DFT results

crystal	space group	case	functional	result	observed
IrBaSiO$_6$	P312	-	TM	volume 13.9 Å³ per atom	-
wurtzite InAs	P6$_3$mc	-	PET-OMat-S+D3(BJ) (machine-learned potential)	shear modulus (Hill average) 24.62 GPa; Young's modulus (Hill average) 63.91 GPa; elastic constant C11 87.18 GPa; elastic constant C12 40.79 GPa; elastic constant C13 28.15 GPa; elastic constant C33 105.5 GPa	InAs (F-43m): shear modulus = 28 GPa, Young's modulus = 74 GPa
Be$_4$KAs$_3$	P4/mmm	-	PBE0-1/3	computed band gap 2.07 eV	-
AuPd$_2$Ta	I4/mmm	in the unit cell of TaPd$_2$Cu	PET-OMat-S (machine-learned potential)	elastic constant C44 129.5 GPa; Poisson's ratio (Hill average) 0.352; longitudinal speed of sound in a polycrystal 5.032 km/s; transverse speed of sound in a polycrystal 2.403 km/s; elastic Debye temperature 327.1 K	-